{"formula": "2H-tungsten(IV) sulfide", "sg": "P63/mmc, #194", "case": "vacancy–tantalum complex (VS–TaW), 2H polytype, at the measured lattice, charge -1, atom: S with 2 W at 2.38 Å and 1 Ta at 2.41 Å, 2.4 Å from the defect", "xc": "PBEsol ΔSCF on r2SCAN geometries", "remark": "such values missed their lab check, which had only other elements", "core-level S 2p binding-energy shift (relative to the perfect crystal) [eV]": -0.79}